First-principles data

We ran HSE on Hf1 Ni2 Ti1 W2 in #44 and found that its near-Fermi-level density of states (DOS, window half-width ≈ 0.2 eV) is 0.522 states/eV per atom. When In1 Mg2 Sn1 Sr1 in #107 is calculated with WC, the near-Fermi-level density of states (DOS, window half-width ≈ 0.2 eV) is 0.269 states/eV per atom. When Nb2 Pb1 in #139 is calculated with r²SCAN, the near-Fermi-level density of states (DOS, window half-width ≈ 0.2 eV) is 0.403 states/eV per atom and the ⟨v$_F$⟩ is 4.661 10⁵ m/s. We ran M06-SX on In2 Rh1 in #225 (remark: doubtful) and found that its near-Fermi-level density of states (DOS, window half-width ≈ 0.2 eV) is 0.369 states/eV per atom. We ran WC on Au1 Si1 Sr1 in #194 and found that its near-Fermi-level density of states (DOS, window half-width ≈ 0.2 eV) is 0.676 states/eV per atom. We ran DFT-LDA on B1 Ru1 in #187 and found that its near-Fermi-level density of states (DOS, window half-width ≈ 0.2 eV) is 0.267 states/eV per atom and its ⟨v$_F$⟩ is 6.784 10⁵ m/s. We ran DFT-LDA on Nb2 Ta2 V1 in #12 and found that its near-Fermi-level density of states (DOS, window half-width ≈ 0.2 eV) is 1.554 states/eV per atom. When Ag1 Cu1 In1 Sc1 in #216 (under biaxial strain of -2% in the (001) plane) is calculated with HISS, the near-Fermi-level density of states (DOS, window half-width ≈ 0.2 eV) is 0.277 states/eV per atom, the ⟨v$_F$⟩ is 7.526 10⁵ m/s, the E(ε) − E(0) is 3.330 meV per atom and the avg. in-plane stress (+ = tension) is -1.554 GPa.